{"formula": "Pt3Se6S2", "sg": "P1", "xc": "HSE", "remark": "doubtful: the cell and its end members may not have kept one structure", "energy of mixing ΔE_mix (reference states: Pt3Se8 and Pt3S8, both in space group R-3) [meV atom⁻¹]": 3.576}
{"formula": "Pt3Se2S6", "sg": "P1", "xc": "HSE", "remark": "doubtful: the cell and its end members may not have kept one structure", "energy of mixing ΔE_mix (reference states: Pt3Se8 and Pt3S8, both in space group R-3) [meV atom⁻¹]": 7.499}